DFT (r2SCAN) predicts that P substituting for S in Y5Se5S2 (space group C2/m) (1 in 6) has a substitutional energy of 1.58 eV. BEEF-vdW gives the (11-20) surface of Hf2ZrNbN3 (space group R3m) (7.9 Å film) (remark: doubtful: it includes the strain energy of another functional's geometry) a γ$_{surf}$ of 2.24 J/m². DFT (r2SCAN) predicts that orthorhombic RhCr (100) (space group #65) (5.7 Å thick film) has a vacuum work function of 4.70 eV. SevenNet-l3i5 (machine-learned potential) predicts that NaCu3ZrTeSeS2 (space group Cm) has a mean atomic volume of 22.7 Å3/atom. hybrid DFT (HSE06) predicts that a neutral yttrium vacancy defect ($\mathrm{Vac_{Y}}$) (6-fold site) in tetragonal Al$_{2}$Y$_{3}$ (space group #127) (30 atoms per supercell) has a density of states within about 0.4 eV of the Fermi energy of 0.848 states/eV per atom. hybrid DFT (HSE06) predicts that triclinic Ga$_{3}$AlP$_{2}$As$_{2}$ (space group #2) has a mean atomic volume of 22.0 Å3/atom. BEEF-vdW gives YCo4Sn2Ge4 (space group I-42m) (remark: doubtful: it includes the strain energy of another functional's geometry) a heat of formation of -0.27 eV atom⁻¹. PET-OMAD-S (machine-learned potential) gives calcium-site scandium ($\mathrm{Sc_{Ca}}$) in rhombohedral TiCaSb$_{2}$ (space group #160) (1/7 substitution) a substitutional energy of 0.28 eV. DFT (PBEsol) gives a neutral lanthanum vacancy defect ($\mathrm{Vac_{La}}$) (next to 10 La, 3 Sb and 2 Sn) in hexagonal Sn$_{3}$La$_{10}$Sb$_{3}$ (space group #189) (32 atoms per supercell) a density of states within about 0.4 eV of the Fermi energy of 1.050 states/eV per atom. hybrid DFT (HSE06) gives cobalt-site platinum ($\mathrm{Pt_{Co}}$) in tetragonal Cu$_{2}$CoRu (space group #123) (1/9 substitution) (remark: doubtful: it includes the strain energy of another functional's geometry) a substitutional energy of -1.11 eV. DFT (r2SCAN) predicts that tetragonal ZrMgSb (001) (space group #139) (22.1 Å thick film) has a mean distance to the closest neighbouring atom of 2.986 Å, a z$_{max}$ − z$_{min}$ of the slab's atomic positions of 19.39 Å and a min. internuclear distance of 2.885 Å. HSE12 gives the (010) surface of InAl4As3Sb2 (space group Cm) (4.2 Å film) an ionization potential (IP) of 5.90 eV. DFT (r2SCAN) predicts that magnesium-site manganese ($\mathrm{Mn_{Mg}}$) in hexagonal Bi$_{5}$La$_{3}$Mg (space group #193) (1/4 substitution) has a density of states within about 0.4 eV of the Fermi energy of 0.533 states/eV per atom, a spin polarization around the Fermi energy of 7.51 %, a net spin magnetisation per cell of 3.047 μB and a maximum local spin moment of 4.171 μB. HSE06+D3(BJ) gives monoclinic Ga$_{5}$In$_{3}$Te$_{4}$Se$_{4}$ (space group #6) a computed widest gap in the density of states around E$_{F}$ of 1.199 eV and a computed gap between the highest occupied and lowest unoccupied levels of 1.199 eV. DFT (r2SCAN) gives tetragonal Al$_{2}$AsBi (space group #122) an a-axis lattice constant of 6.023 Å and a c-axis lattice parameter of 11.95 Å. r2SCAN+rVV10 gives orthorhombic ordered GeSe$_{0.5}$Te$_{0.5}$ (space group #26) a heat of formation of -0.10 eV atom⁻¹.